First-principles data

r2SCAN predicts that MgAuIn (#216) has a ρ of 8.31 g/cm³, an energy relative to competing phases of -37 meV/atom, a cohesive energy (E_coh) of 2.97 eV per atom and a DOS at EF of 0.38 per eV per atom.

LDA predicts that ZrRuSb (F-43m) (compare: mixture) has a V0 (LDA) of 20.11 A^3/atom and a LDA formation energy of -0.575 eV per atom.

r2SCAN predicts that SrAu4Tl (F-43m) has a calculated electronic band gap of 0.00 eV.

r2SCAN+rVV10 gives demicheleite-(Cl) (BiSCl) (#62) (remark: without LO-TO splitting) an ω_max(Γ) of 304 1/cm.

a switching path (energies and Berry phases in r2SCAN+rVV10) predicts that Rb2ZrTe2Se (#36) has an ideal switching field of 6.8 MV/cm.

PBEsol predicts that Nb6Cu4Ga3 (P212121) has a charge-current spin polarization Pj (majority spin positive) of 0.0 %.

r2SCAN+rVV10 predicts that NaCa3Ag2O6 (#8) has a minimum ħω_p over polarizations of 0.30 eV, a solar absorptance of a flat surface of 67 %, a localised surface plasmon Q factor (−ε1/ε2) for 633 nm light of 0.00 and a reflectance at 633 nm of 34 %.

r2SCAN+rVV10 predicts that YB2C2 (P4/mbm) has a ρ of 4.41 g/cm³, an energy relative to competing phases of -50 meV/atom, a cohesive energy (E_coh) of 7.03 eV per atom and a DOS at EF of 0.18 per eV per atom.

PBEsol, harmonic predicts that LiTlO2 (I41/amd) (element: Li) has a minimum PBEsol ω_opt at Γ (< 0 if imaginary) of 37 1/cm, a highest Γ-point phonon frequency without LO-TO splitting (PBEsol) of 443 1/cm, a lowest cell-doubling zone-boundary phonon frequency from PBEsol (imaginary frequencies given as negative) of -17 1/cm and an ω_max (PBEsol phonons) of 524 1/cm.

r2SCAN, for the best-conducting or the mean polarisation gives Y5Ga3 (C2/m) (remark: above a zero of ε1 at 0.46 eV that is too damped to count) a lowest plasmon energy ħω_p (highest-conductivity or averaged polarization) of 13.23 eV.

r2SCAN+rVV10 gives Bi4HgSe7 (#12) a magnetic moment per atom of 0.00 μB per atom.

r2SCAN+rVV10 predicts that zinc-blende LiF (F-43m) has a minimum optical phonon frequency at q = 0 of 463 1/cm, a highest zone-centre vibrational frequency including the LO shift of 688 1/cm and an average polar-mode frequency ⟨ω⟩ of 463 1/cm.